Simulation summary

At the vdW-DF3-opt1 level, PbSnHgMgP4 (I-4, tetragonal) shows a mixing enthalpy with respect to I-4 MgHgSn2P4 and I-4 MgHgPb2P4 of 0.316 meV atom⁻¹.